First-principles data

Compound & Symmetry & Case & Theory & Result \\
\hline
monoclinic Hg4Cd2S3Se3 & Cm & - & r²SCAN & average distance d_avg from Hg to the 4 nearest atoms 2.626 Å \\
orthorhombic TlI3 (thallous triiodide) & Pnma & (010) face, 15.5-Å-thick slab & PBEsol & ionization energy 5.9 eV \\
monoclinic Pd2Co(001) slab & C2/m & 11.9-Å-thick slab & PBEsol & γ_surf 1.6 J/m^2 \\
Zr2Ta2Rh & I4/mmm & (101) surface, 9.7 Å film & r²SCAN & electron work function 3.1 eV \\
Nb3Ni2 & I4/mmm & (110) surface, 4.5 Å film & HSE06 & electronic DOS in a window of about ±0.2 eV centered on the Fermi energy 0.728 states/eV per atom \\
rhombohedral HfGe2Si3N8 & R-3m & Al(Si), 1 in every 6 substituted & PBEsol & substitution energy E_sub 0.7 eV \\
monoclinic Ga3NaK2Te6 & C2/m & - & r²SCAN & electronic DOS in a window of about ±0.4 eV centered on the Fermi energy 0.248 states/eV per atom \\
rhombohedral VZr2Hf2N5 & R-3m & S(N) (next to 3 Hf and 3 Zr), 1 in every 20 substituted & PBEsol+DMFT & long-time d-shell moment in the paramagnet (maximum over sites) 2.161 μ_B; max. d-shell μ_inst 2.542 μ_B \\
triclinic Pd8NbTi2 & P-1 & - & HSE06 & electronic DOS in a window of about ±0.4 eV centered on the Fermi energy 0.399 states/eV per atom \\
orthorhombic Rh3IrY2Ge4 & C222 & Bi(Ge) (next to 1 Ge and 4 Rh), 1 in every 12 substituted & r²SCAN & a 5.845 Å; b 5.842 Å; c-axis lattice parameter 10.47 Å; average nearest-neighbor distance at the 5-coordinate dopant site 2.663 Å; change in average atomic volume 2.506 % \\
rhombohedral IrTi3Zr2 & R-3m & Ta(Zr), 1 in every 8 substituted & PBEsol & electronic DOS in a window of about ±0.4 eV centered on the Fermi energy 1.076 states/eV per atom \\
trigonal ZrTaCSn & P-3m1 & B(C) (next to 6 Zr), 1 in every 8 substituted & PBEsol & electronic DOS in a window of about ±0.4 eV centered on the Fermi energy 0.398 states/eV per atom \\